First-principles data

- ordered Hf₀.₅Zr₀.₅O₂ (P2₁, no. 4), nitrogen dopant on an oxygen site (N(O)), chemically ordered alloy, host site 2a with 2 Zr/1 Hf/1 O coordination, d_avg = 2.21 Å: DFT-HSE06 (remark: not checked against measurements) zero-phonon line for electron capture in charge state 0 3.55 eV, dFC (electron capture, initial charge state 0) 1.21 eV, mean phonon energy Eph for capture of an electron by the 0 charge state 54 meV, lower bound on the electron–phonon coupling strength (Huang–Rhys S) for electron capture at defect charge 0 22.2, classical electron capture barrier ΔEb (initial charge 0) 1.13 eV, emission peak energy for radiative electron capture in charge state 0 2.34 eV
- cubic BAs (F-43m), interstitial Ru: DD-RSH-CAM (remark: a lower state may be missing; this method missed its lab check on levels) zero-phonon line for electron capture in charge state +1 1.44 eV, dFC (electron capture, initial charge state +1) 0.32 eV, mean phonon energy Eph for capture of an electron by the +1 charge state 31 meV, lower bound on the electron–phonon coupling strength (Huang–Rhys S) for electron capture at defect charge +1 10.3, classical electron capture barrier ΔEb (initial charge +1) 0.99 eV, emission peak energy for radiative electron capture in charge state +1 1.12 eV
- wurtzite ZnO (P6₃mc, no. 186), molybdenum dopant on a zinc site (Mo(Zn)): DD-RSH-CAM zero-phonon line for electron capture in charge state +3 2.01 eV, dFC (electron capture, initial charge state +3) 1.01 eV, mean phonon energy Eph for capture of an electron by the +3 charge state 88 meV, classical electron capture barrier ΔEb (initial charge +3) 0.24 eV, emission peak energy for radiative electron capture in charge state +3 0.99 eV, 300 K emission peak width (FWHM) for capture of a CBM electron by the +3 charge state 0.73 eV
- zinc-blende AlAs (F-43m), Bi on Al's site: r²SCAN with HSE06 band edges E_ZPL (hole capture, initial charge 0) 1.07 eV, lattice relaxation energy for hole capture by the 0 charge state 0.19 eV, mean phonon energy ħω for hole capture at q = 0 32 meV, classical activation energy for non-radiative capture of a hole by the defect with charge 0 1.02 eV, emission bandwidth at 300 K for hole capture by a center of charge 0 0.25 eV
- B₄C (Cm, no. 8), silicon in an interstitial position (Siᵢ): DFT-HSE06 (remark: a lower state may be missing; the guest may have taken a host atom's site; this method missed its lab check on levels) E_ZPL (hole capture, initial charge -1) 2.13 eV, lattice relaxation energy for hole capture by the -1 charge state 0.38 eV, PL peak position for radiative hole capture by the -1 charge state 1.75 eV, emission bandwidth at 300 K for hole capture by a center of charge -1 0.44 eV
- B3 AlSb, arsenic dopant on an aluminum site (As(Al)): DFT-HSE06 zero-phonon line for electron capture in charge state +1 1.11 eV, dFC (electron capture, initial charge state +1) 0.13 eV, mean phonon energy Eph for capture of an electron by the +1 charge state 29 meV, lower bound on the electron–phonon coupling strength (Huang–Rhys S) for electron capture at defect charge +1 4.3, classical electron capture barrier ΔEb (initial charge +1) 1.90 eV, emission peak energy for radiative electron capture in charge state +1 0.98 eV
- zinc-blende Ge₀.₅Si₀.₅, manganese in an interstitial position (Mnᵢ): DD-RSH-CAM (remark: a lower state may be missing; a less sure level; this method missed its lab check on levels) E_ZPL (hole capture, initial charge +1) 0.73 eV, lattice relaxation energy for hole capture by the +1 charge state 0.10 eV, PL peak position for radiative hole capture by the +1 charge state 0.63 eV, emission bandwidth at 300 K for hole capture by a center of charge +1 0.17 eV
- rock-salt MgO, nitrogen in an interstitial position (Nᵢ): r²SCAN with HSE06 band edges (remark: a lower state may be missing) E_ZPL (hole capture, initial charge -1) 3.94 eV, lattice relaxation energy for hole capture by the -1 charge state 1.43 eV, mean phonon energy ħω for hole capture at q = -1 83 meV, lower limit of the Huang-Rhys parameter for hole capture at q = -1 17.2, classical activation energy for non-radiative capture of a hole by the defect with charge -1 1.11 eV, emission bandwidth at 300 K for hole capture by a center of charge -1 0.84 eV
- CuAu-ordered Ga₀.₅Al₀.₅As, silicon in an interstitial position (Siᵢ), ordered alloy: r²SCAN with HSE06 band edges (remark: a lower state may be missing) E_ZPL (hole capture, initial charge +1) 1.05 eV, lattice relaxation energy for hole capture by the +1 charge state 0.95 eV, mean phonon energy ħω for hole capture at q = +1 12 meV, lower limit of the Huang-Rhys parameter for hole capture at q = +1 76.0, classical activation energy for non-radiative capture of a hole by the defect with charge +1 0.00 eV
- cristobalite-like GeSe₂ (I4̄2d, no. 122), arsenic dopant on a selenium site (As(Se)): DFT-HSE06 (remark: not checked against measurements) E_ZPL (hole capture, initial charge -1) 1.37 eV, lattice relaxation energy for hole capture by the -1 charge state 0.25 eV, mean phonon energy ħω for hole capture at q = -1 30 meV, lower limit of the Huang-Rhys parameter for hole capture at q = -1 8.3, classical activation energy for non-radiative capture of a hole by the defect with charge -1 1.22 eV, PL peak position for radiative hole capture by the -1 charge state 1.11 eV
- YAG (Y₃Al₅O₁₂) (Ia3̄d, no. 230), arsenic in an interstitial position (Asᵢ): r²SCAN with HSE06 band edges (remark: a lower state may be missing; an unsure finite-size correction) zero-phonon line for electron capture in charge state +5 4.40 eV, dFC (electron capture, initial charge state +5) 2.54 eV, mean phonon energy Eph for capture of an electron by the +5 charge state 53 meV, classical electron capture barrier ΔEb (initial charge +5) 0.34 eV, 300 K emission peak width (FWHM) for capture of a CBM electron by the +5 charge state 0.98 eV
- ordered Ge₀.₂₅Si₀.₇₅ (P4̄m2, no. 115), manganese dopant on a silicon site (Mn(Si)), at the 2g position of the ordered alloy, a site surrounded by 2 Si and 2 Ge atoms at 2.38 Å on average: DD-RSH-CAM (remark: this method missed its lab check on levels) zero-phonon line for electron capture in charge state 0 0.49 eV
- 2H-WS2 (P63/mmc), Br on S's site: DFT-HSE06 (remark: this method missed its lab check on levels) E_ZPL (hole capture, initial charge 0) 1.09 eV, lattice relaxation energy for hole capture by the 0 charge state 0.28 eV, mean phonon energy ħω for hole capture at q = 0 21 meV, lower limit of the Huang-Rhys parameter for hole capture at q = 0 13.2, classical activation energy for non-radiative capture of a hole by the defect with charge 0 0.59 eV, PL peak position for radiative hole capture by the 0 charge state 0.81 eV
- bixbyite Y₂O₃, chlorine dopant on an oxygen site (Cl(O)): DFT-HSE06 (remark: a lower state may be missing; this method missed its lab check on levels) E_ZPL (hole capture, initial charge 0) 4.87 eV, lattice relaxation energy for hole capture by the 0 charge state 1.21 eV, mean phonon energy ħω for hole capture at q = 0 52 meV, lower limit of the Huang-Rhys parameter for hole capture at q = 0 23.4, classical activation energy for non-radiative capture of a hole by the defect with charge 0 2.78 eV, PL peak position for radiative hole capture by the 0 charge state 3.66 eV
- Al₇BN₈ (Cm, no. 8), tantalum dopant on a boron site (Ta(B)), ordered alloy: DD-RSH-CAM E_ZPL (hole capture, initial charge +1) 3.49 eV, lattice relaxation energy for hole capture by the +1 charge state 0.90 eV, mean phonon energy ħω for hole capture at q = +1 85 meV, lower limit of the Huang-Rhys parameter for hole capture at q = +1 10.5, classical activation energy for non-radiative capture of a hole by the defect with charge +1 1.87 eV, PL peak position for radiative hole capture by the +1 charge state 2.59 eV
- ZrO2 (P42/nmc), interstitial Cu: DFT-HSE06 (remark: a lower state may be missing; this method missed its lab check on levels) zero-phonon line for electron capture in charge state +2 3.35 eV, dFC (electron capture, initial charge state +2) 1.55 eV, mean phonon energy Eph for capture of an electron by the +2 charge state 59 meV, lower bound on the electron–phonon coupling strength (Huang–Rhys S) for electron capture at defect charge +2 26.3, classical electron capture barrier ΔEb (initial charge +2) 0.52 eV, emission peak energy for radiative electron capture in charge state +2 1.80 eV
- C (Fd-3m), interstitial Mo: DFT-HSE06 (remark: a lower state may be missing; not converged with the cell's size; this method missed its lab check on levels) zero-phonon line for electron capture in charge state +1 4.48 eV, dFC (electron capture, initial charge state +1) 0.42 eV, mean phonon energy Eph for capture of an electron by the +1 charge state 106 meV, lower bound on the electron–phonon coupling strength (Huang–Rhys S) for electron capture at defect charge +1 4.0, classical electron capture barrier ΔEb (initial charge +1) 9.81 eV, emission peak energy for radiative electron capture in charge state +1 4.06 eV
- 2H-WSe2 (P63/mmc), Ba on W's site: r²SCAN+rVV10 with HSE06 band edges E_ZPL (hole capture, initial charge -2) 1.01 eV, lattice relaxation energy for hole capture by the -2 charge state 0.05 eV, emission bandwidth at 300 K for hole capture by a center of charge -2 0.11 eV
- 4H-SiC (P6₃mc, no. 186), palladium dopant on a carbon site (Pd(C)), lattice site of multiplicity 2 and Wyckoff letter b, bonded to 4 Si, bond lengths averaging 1.88 Å: r²SCAN with HSE06 band edges E_ZPL (hole capture, initial charge +1) 1.75 eV, lattice relaxation energy for hole capture by the +1 charge state 0.63 eV, mean phonon energy ħω for hole capture at q = +1 60 meV, classical activation energy for non-radiative capture of a hole by the defect with charge +1 0.50 eV, emission bandwidth at 300 K for hole capture by a center of charge +1 0.51 eV
- zinc-blende ZnSe (F-43m), interstitial W: r²SCAN with HSE06 band edges (remark: a lower state may be missing) E_ZPL (hole capture, initial charge +1) 1.44 eV, lattice relaxation energy for hole capture by the +1 charge state 0.30 eV, mean phonon energy ħω for hole capture at q = +1 22 meV, lower limit of the Huang-Rhys parameter for hole capture at q = +1 13.9, classical activation energy for non-radiative capture of a hole by the defect with charge +1 1.09 eV, emission bandwidth at 300 K for hole capture by a center of charge +1 0.30 eV
- normal spinel MgAl₂O₄, sodium dopant on a magnesium site (Na(Mg)): DD-RSH-CAM (remark: a lower state may be missing; this method missed its lab check on levels) zero-phonon line for electron capture in charge state 0 6.71 eV, dFC (electron capture, initial charge state 0) 1.63 eV, mean phonon energy Eph for capture of an electron by the 0 charge state 81 meV, lower bound on the electron–phonon coupling strength (Huang–Rhys S) for electron capture at defect charge 0 20.1, classical electron capture barrier ΔEb (initial charge 0) 3.97 eV, emission peak energy for radiative electron capture in charge state 0 5.08 eV
- cubic SrTiO₃ (Pm3̄m, no. 221), chromium in an interstitial position (Crᵢ): DFT-HSE06 (remark: a lower state may be missing; a charge may not be stable; this method missed its lab check on levels) zero-phonon line for electron capture in charge state +3 1.70 eV, dFC (electron capture, initial charge state +3) 2.28 eV, mean phonon energy Eph for capture of an electron by the +3 charge state 45 meV, lower bound on the electron–phonon coupling strength (Huang–Rhys S) for electron capture at defect charge +3 51.1, classical electron capture barrier ΔEb (initial charge +3) 0.04 eV
- alpha-quartz SiO2 (P3221), interstitial Li: DD-RSH-CAM (remark: a lower state may be missing; this method missed its lab check on levels) E_ZPL (hole capture, initial charge 0) 9.74 eV, lattice relaxation energy for hole capture by the 0 charge state 3.22 eV, mean phonon energy ħω for hole capture at q = 0 73 meV, lower limit of the Huang-Rhys parameter for hole capture at q = 0 44.4, classical activation energy for non-radiative capture of a hole by the defect with charge 0 3.30 eV, PL peak position for radiative hole capture by the 0 charge state 6.52 eV
- GaAl7N8 (Cm), W on Al's site, an ordered alloy, on the 4b site with 4 N neighbours at a mean 1.89 Å: r²SCAN with HSE06 band edges zero-phonon line for electron capture in charge state +2 2.93 eV, dFC (electron capture, initial charge state +2) 0.68 eV, mean phonon energy Eph for capture of an electron by the +2 charge state 93 meV, lower bound on the electron–phonon coupling strength (Huang–Rhys S) for electron capture at defect charge +2 7.4, classical electron capture barrier ΔEb (initial charge +2) 1.84 eV, 300 K emission peak width (FWHM) for capture of a CBM electron by the +2 charge state 0.61 eV
- GeAsSe (Pnna, no. 52), hydrogen in an interstitial position (Hᵢ): r²SCAN+rVV10 with HSE06 band edges (remark: a lower state may be missing) E_ZPL (hole capture, initial charge -1) 1.50 eV, lattice relaxation energy for hole capture by the -1 charge state 0.53 eV, emission bandwidth at 300 K for hole capture by a center of charge -1 0.40 eV
- monoclinic HfO₂ (P2₁/c, no. 14), magnesium dopant on a hafnium site (Mg(Hf)): r²SCAN with HSE06 band edges + a polaron self-interaction correction (remark: a charge may not be stable) zero-phonon line for electron capture in charge state -1 4.37 eV, dFC (electron capture, initial charge state -1) 1.26 eV, mean phonon energy Eph for capture of an electron by the -1 charge state 51 meV, lower bound on the electron–phonon coupling strength (Huang–Rhys S) for electron capture at defect charge -1 24.5, classical electron capture barrier ΔEb (initial charge -1) 1.93 eV, 300 K emission peak width (FWHM) for capture of a CBM electron by the -1 charge state 0.69 eV
- alpha-AlF₃, copper in an interstitial position (Cuᵢ): r²SCAN with HSE06 band edges (remark: a lower state may be missing; an unsure finite-size correction) zero-phonon line for electron capture in charge state +2 7.65 eV, dFC (electron capture, initial charge state +2) 1.91 eV, mean phonon energy Eph for capture of an electron by the +2 charge state 60 meV, lower bound on the electron–phonon coupling strength (Huang–Rhys S) for electron capture at defect charge +2 31.7, classical electron capture barrier ΔEb (initial charge +2) 4.31 eV, 300 K emission peak width (FWHM) for capture of a CBM electron by the +2 charge state 0.88 eV
- ordered Sc₀.₁₂₅Al₀.₈₇₅N (Cm, no. 8), tungsten in an interstitial position (Wᵢ), ordered alloy: DFT-HSE06 (remark: a lower state may be missing; this method missed its lab check on levels) E_ZPL (hole capture, initial charge +1) 2.96 eV, lattice relaxation energy for hole capture by the +1 charge state 0.59 eV, mean phonon energy ħω for hole capture at q = +1 79 meV, lower limit of the Huang-Rhys parameter for hole capture at q = +1 7.5, classical activation energy for non-radiative capture of a hole by the defect with charge +1 2.36 eV, PL peak position for radiative hole capture by the +1 charge state 2.37 eV
- diamond cubic Si (Fd3̄m, no. 227), substitutional erbium dopant (Er(Si)): DD-RSH-CAM (remark: not converged with the cell's size; a charge may not be stable; this method missed its lab check on levels) zero-phonon line for electron capture in charge state 0 0.55 eV, dFC (electron capture, initial charge state 0) 0.26 eV, mean phonon energy Eph for capture of an electron by the 0 charge state 24 meV, lower bound on the electron–phonon coupling strength (Huang–Rhys S) for electron capture at defect charge 0 10.9, classical electron capture barrier ΔEb (initial charge 0) 0.08 eV, emission peak energy for radiative electron capture in charge state 0 0.29 eV
- 2H-MoS2 (P63/mmc), Al on Mo's site: DD-RSH-CAM (remark: this method missed its lab check on levels) zero-phonon line for electron capture in charge state 0 1.12 eV, dFC (electron capture, initial charge state 0) 0.03 eV, emission peak energy for radiative electron capture in charge state 0 1.10 eV, 300 K emission peak width (FWHM) for capture of a CBM electron by the 0 charge state 0.08 eV
- cubic InP (F4̄3m, no. 216), tin dopant on a phosphorus site (Sn(P)): DFT-HSE06 (remark: not checked against measurements) zero-phonon line for electron capture in charge state 0 0.83 eV, dFC (electron capture, initial charge state 0) 0.29 eV, mean phonon energy Eph for capture of an electron by the 0 charge state 24 meV, lower bound on the electron–phonon coupling strength (Huang–Rhys S) for electron capture at defect charge 0 11.9, classical electron capture barrier ΔEb (initial charge 0) 0.26 eV, emission peak energy for radiative electron capture in charge state 0 0.54 eV
- rutile (TiO₂), iridium dopant on a titanium site (Ir(Ti)): DD-RSH-CAM E_ZPL (hole capture, initial charge -1) 2.19 eV, lattice relaxation energy for hole capture by the -1 charge state 0.72 eV, mean phonon energy ħω for hole capture at q = -1 87 meV, lower limit of the Huang-Rhys parameter for hole capture at q = -1 8.3, classical activation energy for non-radiative capture of a hole by the defect with charge -1 0.76 eV, PL peak position for radiative hole capture by the -1 charge state 1.47 eV